[ωB97M-V/SMD//B3LYP-D4] intermediate in the aqueous cleavage of the Si-O bond of Si(CH3)2(OH)-OSi(OH)3 (a cluster model of a low-k organosilicate) by HF with HCl, 3 further explicit waters, etchant at 1 mol/L, its parts already together, associative path; at this point: adduct: Wiberg bond index (WBI) for the Si-O bond to the departing group = 0.70, IAO charge on the central Si atom = 1.71 e, intrinsic atomic orbital (IAO) charge of the departing oxygen = -1.00 e, Wiberg bond order of the new Si–F bond = 0.42
[ωB97M-V/SMD//B3LYP-D4] INT2, acid hydrolysis of the Si–O bond of cluster Si(OSiH3)F2–OSiH3 (models SiO2) with H3O⁺ in water, 1 further explicit water, etchant at 1 mol/L, associative path; at this point: adduct: Wiberg bond index (WBI) for the Si-O bond to the departing group = 0.41, IAO charge on the central Si atom = 2.03 e, intrinsic atomic orbital (IAO) charge of the departing oxygen = -0.80 e
[ωB97M-V/SMD//B3LYP-D4] third intermediate in the aqueous cleavage of the Si-O bond of SiF-O at a corner of the prism Si6O9, on the edge between its two triangles, whose other corners bear H (a cluster model of SiO2) by HF, 3 further explicit waters, etchant at 1 mol/L, associative path; at this point: adduct: Wiberg bond index (WBI) for the Si-O bond to the departing group = 0.33, IAO charge on the central Si atom = 1.92 e, intrinsic atomic orbital (IAO) charge of the departing oxygen = -0.85 e
[ωB97M-V/SMD//B3LYP-D4] third transition state in the aqueous cleavage of the Si-O bond of Si(OH)3-OC2H5 (a cluster model of deposited SiO2) by water, 3 further explicit waters, in pure water, associative path; at this point: 2 H transfers: Wiberg bond index (WBI) for the Si-O bond to the departing group = 0.50, IAO charge on the central Si atom = 1.85 e, intrinsic atomic orbital (IAO) charge of the departing oxygen = -0.72 e
[ωB97M-V/SMD//B3LYP-D4] first transition state in the aqueous cleavage of the Si-O bond of Si(CH3)(OH)2-OSi(OH)3 (a cluster model of a low-k organosilicate) by OH⁻ with N(CH3)4⁺, 3 further explicit waters, etchant at 1 mol/L, its parts already together, associative path; at this point: Si-O forms: Wiberg bond index (WBI) for the Si-O bond to the departing group = 0.70, IAO charge on the central Si atom = 1.80 e, intrinsic atomic orbital (IAO) charge of the departing oxygen = -1.02 e, bond order (Wiberg) of the nascent Si–O bond = 0.22
[ωB97M-V/SMD//B3LYP-D4] second transition state in the aqueous cleavage of the Si-O bond of Si(OH)2-O in the ring Si(OH)2O(SiH2O)2 (a cluster model of strained SiO2) by water (helped by NH3), 3 further explicit waters, etchant at 1 mol/L, associative path; at this point: Si-O breaks: Wiberg bond index (WBI) for the Si-O bond to the departing group = 0.25, IAO charge on the central Si atom = 1.89 e, intrinsic atomic orbital (IAO) charge of the departing oxygen = -1.05 e
[ωB97M-V/SMD//B3LYP-D4] intermediate 1 in the scission of the Si-O bond of SiO2 (cluster model Si(OSiH3)F2-OSiH3) by H3PO4 in an aqueous medium, 6 further explicit waters, etchant at 1 mol/L, associative path; at this point: adduct: Wiberg bond index (WBI) for the Si-O bond to the departing group = 0.64, IAO charge on the central Si atom = 1.94 e, intrinsic atomic orbital (IAO) charge of the departing oxygen = -0.99 e
[ωB97M-V/SMD//B3LYP-D4] second intermediate in the aqueous cleavage of the Si-O bond of Si(NH2)3-OSiH3 (a cluster model of silicon oxynitride) by F⁻ with NH4⁺, 3 further explicit waters, etchant at 1 mol/L, its parts already together, associative path; at this point: adduct: Wiberg bond index (WBI) for the Si-O bond to the departing group = 0.66, IAO charge on the central Si atom = 1.79 e, intrinsic atomic orbital (IAO) charge of the departing oxygen = -1.03 e
[ωB97M-V/SMD//B3LYP-D4] fifth transition state in the aqueous cleavage of the Si-O bond of SiF3-OAl(OH)2(H2O) (a cluster model of a silicate of Al) by F⁻, 3 further explicit waters, etchant at 1 mol/L, associative path; at this point: Si-O breaks: Wiberg bond index (WBI) for the Si-O bond to the departing group = 0.06, IAO charge on the central Si atom = 2.04 e, intrinsic atomic orbital (IAO) charge of the departing oxygen = -0.96 e
[ωB97M-V/SMD//B3LYP-D4] second intermediate in the aqueous cleavage of the Si-O bond of Si(NH2)(OH)2-OSiH3 (a cluster model of silicon oxynitride) by HF with HCl, 3 further explicit waters, etchant at 1 mol/L, its parts already together, associative path; at this point: adduct: Wiberg bond index (WBI) for the Si-O bond to the departing group = 0.44, IAO charge on the central Si atom = 1.92 e, intrinsic atomic orbital (IAO) charge of the departing oxygen = -0.86 e, Wiberg bond order of the new Si–F bond = 0.58
[ωB97M-V/SMD//B3LYP-D4] first activated complex in the rupture of the Si-O bond of the SiO2 model cluster Si(OH)2F-OSiH3 by the F⁻ anion in aqueous medium, 1 further explicit water, etchant at 1 mol/L, associative path; at this point: Si-F forms: Wiberg bond index (WBI) for the Si-O bond to the departing group = 0.71, IAO charge on the central Si atom = 1.97 e, intrinsic atomic orbital (IAO) charge of the departing oxygen = -1.02 e, bond order (Wiberg) of the nascent Si–F bond = 0.15
[ωB97M-V/SMD//B3LYP-D4] transition state in the aqueous cleavage of the Si-O bond of SiH(CH3)2-OSiH3 (a cluster model of a silylated oxide or low-k film) by HF with H3O⁺, 3 further explicit waters, etchant at 1 mol/L, its parts already together, direct path with no adduct; at this point: Si-F forms, Si-O breaks and 2 H transfers: Wiberg bond index (WBI) for the Si-O bond to the departing group = 0.47, IAO charge on the central Si atom = 1.37 e, intrinsic atomic orbital (IAO) charge of the departing oxygen = -0.95 e, bond order (Wiberg) of the nascent Si–F bond = 0.28
[ωB97M-V/SMD//B3LYP-D4] the third transition state in the aqueous cleavage of the Si-O bond of SiF3-OSn(OH)3 (a cluster model of a silicate of Sn) by acid hydrolysis with H3O⁺, 3 further explicit waters, etchant at 1 mol/L, associative path; at this point: Si-O breaks: Wiberg bond index (WBI) for the Si-O bond to the departing group = 0.15, IAO charge on the central Si atom = 2.08 e, intrinsic atomic orbital (IAO) charge of the departing oxygen = -0.88 e
[ωB97M-V/SMD//B3LYP-D4] the intermediate in the aqueous cleavage of the Si-O bond of Si(OH)2-O in the ring Si(OH)2O(SiH2O)2 (a cluster model of strained SiO2) by HO2⁻ (keeping its O-O bond), 3 further explicit waters, etchant at 1 mol/L, associative path; at this point: adduct: Wiberg bond index (WBI) for the Si-O bond to the departing group = 0.55, IAO charge on the central Si atom = 1.85 e, intrinsic atomic orbital (IAO) charge of the departing oxygen = -1.04 e
[ωB97M-V/SMD//B3LYP-D4] intermediate of the SiH(GeH3)2-OH + F⁻ reaction (Si–O cleavage, aqueous, SiGe cluster model), 3 further explicit waters, etchant at 1 mol/L, associative path; at this point: adduct: Wiberg bond index (WBI) for the Si-O bond to the departing group = 0.67, IAO charge on the central Si atom = 0.99 e, intrinsic atomic orbital (IAO) charge of the departing oxygen = -0.88 e, Wiberg bond order of the new Si–F bond = 0.37
[ωB97M-V/SMD//B3LYP-D4] second activated complex formed when an aqueous HF2⁻ ion cleaves the silicon–oxygen bond of the SiO2 model compound Si(OSiH3)(OH)2-OSiH3, 6 further explicit waters, etchant at 1 mol/L, associative path; at this point: H transfer: Wiberg bond index (WBI) for the Si-O bond to the departing group = 0.42, IAO charge on the central Si atom = 1.91 e, intrinsic atomic orbital (IAO) charge of the departing oxygen = -0.92 e
[ωB97M-V/SMD//B3LYP-D4] INT2, acid hydrolysis of the Si–O bond of cluster SiF3–OSi(OH)3 (models SiO2) with H3O⁺ in water, 6 further explicit waters, etchant at 1 mol/L, associative path; at this point: adduct: Wiberg bond index (WBI) for the Si-O bond to the departing group = 0.42, IAO charge on the central Si atom = 2.04 e, intrinsic atomic orbital (IAO) charge of the departing oxygen = -0.87 e
[ωB97M-V/SMD//B3LYP-D4] reaction intermediate for aqueous wet-etch cleavage of the Si-O bond in Si(OH)2F-OSi(OH)3, a cluster representing SiO2, by acid hydrolysis with H3O⁺, no further explicit waters, etchant at 1 mol/L, associative path; at this point: adduct: Wiberg bond index (WBI) for the Si-O bond to the departing group = 0.40, IAO charge on the central Si atom = 1.98 e, intrinsic atomic orbital (IAO) charge of the departing oxygen = -0.81 e
[ωB97M-V/SMD//B3LYP-D4] first transition state in the aqueous cleavage of the Si-O bond of Si(OSiH3)(OH)F-OSiH3 (a cluster model of SiO2) by F⁻ with NH4⁺, 3 further explicit waters, etchant at 1 mol/L, its parts already together, associative path; at this point: Si-F forms: Wiberg bond index (WBI) for the Si-O bond to the departing group = 0.71, IAO charge on the central Si atom = 1.95 e, intrinsic atomic orbital (IAO) charge of the departing oxygen = -1.02 e, bond order (Wiberg) of the nascent Si–F bond = 0.21
[ωB97M-V/SMD//B3LYP-D4] second intermediate in the aqueous cleavage of the Si-O bond of Si(OH)3-OB(OH)3⁻ (a cluster model of borosilicate glass) by F⁻ with NH4⁺, 3 further explicit waters, etchant at 1 mol/L, its parts already together, associative path; at this point: adduct: Wiberg bond index (WBI) for the Si-O bond to the departing group = 0.42, IAO charge on the central Si atom = 1.90 e, intrinsic atomic orbital (IAO) charge of the departing oxygen = -0.74 e, Wiberg bond order of the new Si–F bond = 0.50
[ωB97M-V/SMD//B3LYP-D4] second transition state for hydrolysis of the Si–O bond in the SiGe cluster model SiH2(GeH3)-OH in water, 3 further explicit waters, in pure water, associative path; at this point: Si-O breaks and 2 H transfers: Wiberg bond index (WBI) for the Si-O bond to the departing group = 0.47, IAO charge on the central Si atom = 0.94 e, intrinsic atomic orbital (IAO) charge of the departing oxygen = -0.90 e
[ωB97M-V/SMD//B3LYP-D4] intermediate in the aqueous cleavage of the Si-O bond of Si(OH)2-O in the ring Si(OH)2O(SiH2O) (a cluster model of strained SiO2) by H3PO4 with H3O⁺, 3 further explicit waters, etchant at 1 mol/L, its parts already together, associative path; at this point: adduct: Wiberg bond index (WBI) for the Si-O bond to the departing group = 0.62, IAO charge on the central Si atom = 1.86 e, intrinsic atomic orbital (IAO) charge of the departing oxygen = -1.01 e
[ωB97M-V/SMD//B3LYP-D4] the second transition state in the aqueous cleavage of the Si-O bond of Si(OH)3-OSi(OSiH3)3 (a cluster model of SiO2) by HF with H3O⁺, 3 further explicit waters, etchant at 1 mol/L, its parts already together, associative path; at this point: H transfer: Wiberg bond index (WBI) for the Si-O bond to the departing group = 0.42, IAO charge on the central Si atom = 1.93 e, intrinsic atomic orbital (IAO) charge of the departing oxygen = -0.91 e
[ωB97M-V/SMD//B3LYP-D4] the first intermediate in the aqueous cleavage of the Si-O bond of Si(NH2)2(OH)-OSiH3 (a cluster model of silicon oxynitride) by HF2⁻ with NH4⁺, 3 further explicit waters, etchant at 1 mol/L, its parts already together, associative path; at this point: adduct: Wiberg bond index (WBI) for the Si-O bond to the departing group = 0.66, IAO charge on the central Si atom = 1.85 e, intrinsic atomic orbital (IAO) charge of the departing oxygen = -1.03 e, Wiberg bond order of the new Si–F bond = 0.49